Ba3AlO4F (I4/mcm), in the Sr3AlO4F lattice | r²SCAN (remark: doubtful) | mh* (harmonic average over directions) 2.095 m_e
PbHgS2 (P3m1), 2 GPa | LDA | mh* (harmonic average over directions) 0.522 m_e
Sn2TeO5 (P-421c) | LAK | mh* (harmonic average over directions) 4.451 m_e
La2GeCl2 (R-3m) | r²SCAN+D3(BJ) | mh* (harmonic average over directions) 0.878 m_e
C7H3ClN2O2 (P-1), 4.5 GPa | HSE06+D3(BJ) (remark: doubtful) | mh* (harmonic average over directions) 3.434 m_e
HfTi2SiO8 (Pmmn) | AM05 | mh* (harmonic average over directions) 2.143 m_e
ZrTeSe4 (C2/m) | r²SCAN+D3(BJ) | mh* (harmonic average over directions) 0.177 m_e
CH2N4 (P1) | rSCAN (remark: doubtful) | mh* (harmonic average over directions) 2.378 m_e
C20H20S2 (P-1), 2 GPa | SCC-DFTB+LJ (tight binding) (remark: doubtful) | mh* (harmonic average over directions) 6.750 m_e
SnPbGe4Si10 (Amm2), under biaxial strain of +1.5% in the (010) plane | TASK | mh* (harmonic average over directions) 0.158 m_e
As4SO7 (P-1) | SOGGA | mh* (harmonic average over directions) 1.527 m_e
CdScPS (R3m) | GGA-PBEsol | mh* (harmonic average over directions) 1.688 m_e | arithmetic mean of the Voigt and Reuss shear moduli 11.73 GPa | Hill-averaged Young's modulus 33.14 GPa | stiffness matrix element C11 80.07 GPa | stiffness matrix element C12 52.65 GPa